Computed values

monoclinic ScAl₂In₃N₆ (Cm, No. 8) was studied in PBEsol, where its bulk modulus K equals 155 GPa.
monoclinic Ca₄Li₇Al (P2/m, No. 10) was studied in SevenNet-0 (machine-learned potential), where its bulk modulus K equals 21 GPa.
cubic SrCaOsH₆ (F4̄3m, No. 216) was studied in MACE-MPA-0+D3(BJ) (machine-learned potential), where its bulk modulus K equals 63 GPa.
tetragonal MgScSe₂I (I4̄m2, No. 119) was studied in MACE-MPA-0 (machine-learned potential), where its bulk modulus K equals 37 GPa.
Within PBE, rhombohedral In₂PSb (R3̄m, No. 166) is found to have a bulk modulus K of 56 GPa.
Within PBEsol, cubic MnFePdSi (F4̄3m, No. 216) is found to have a bulk modulus K of 212 GPa.
Within r2SCAN, B1 gallium(III) arsenide is found to have a bulk modulus K of 84 GPa. In the lab, GaAs (zincblende, F-43m) shows a bulk modulus of 74.8 GPa.
Within MACE-MPA-0 (machine-learned potential), orthorhombic ScTaGe₄ (F222, No. 22) is found to have a bulk modulus K of 139 GPa.
Co3Cu2 (P-3m1) was studied in MACE-MPA-0 (machine-learned potential), where its bulk modulus K equals 162 GPa.
monoclinic SnGe₂Si₂₁ (Cm, No. 8) was studied in GFN1-xTB (tight binding), where its bulk modulus K equals 82 GPa.
Within MACE-MPA-0 (machine-learned potential), tetragonal Zn₂SO (P4/mmm, No. 123) is found to have a bulk modulus K of 96 GPa.
Within MACE-MPA-0 (machine-learned potential), trigonal Ga₄Al₃InSb₈ (P3m1, No. 156) is found to have a bulk modulus K of 49 GPa.